At the r2SCAN level, CoPd11Si4 (Pm, monoclinic) shows a formation energy from the elements of -0.54 eV atom⁻¹.
At the r2SCAN level, Fe4RhPd (P3m1, trigonal) shows a bulk modulus B0 of 187 GPa.
According to r²SCAN+DMFT at 600 K with a fixed double counting, paramagnetic, Ti7Mn8Sn5 (I4/m, tetragonal) (double counting: fixed, bands: r2scan, kelvin: 600) has a PM-state E_gap (DMFT) of 0.0 eV and an instantaneous local moment (DFT+DMFT) of 2.66 μB.
According to r2SCAN, MgB3N3Se (P-3, trigonal) has a mass per unit volume of 2.58 g/cc, an energy above the convex hull of competing phases of 29 meV atom⁻¹ and a cohesive energy Ec of 6.02 eV atom⁻¹.
According to r²SCAN+D4, Sb4As2Te3 (P-3m1) has a formation energy from the elements of -0.03 eV atom⁻¹.
According to r²SCAN+rVV10, CuInTe2 (Pna2_1, orthorhombic) has a mass per unit volume of 6.04 g/cc and a cohesive energy Ec of 3.27 eV atom⁻¹. In experiments on CuInTe2 (I-42d), the cohesive energy is 2.78 eV per atom (mass spectrometry). In experiments on CuInTe2 (chalcopyrite, I-42d), the density is 6.1 g/cm³.
At the r2SCAN level, Hf2Ga3 (Fdd2, orthorhombic) shows a mass per unit volume of 10.82 g/cc, a cohesive energy Ec of 4.81 eV atom⁻¹ and a Fermi-level density of states of 0.419 per eV per atom.
According to r2SCAN, CaMgCu2As2 (R-3m, rhombohedral) has an atomic volume of 18.8 Å³/atom.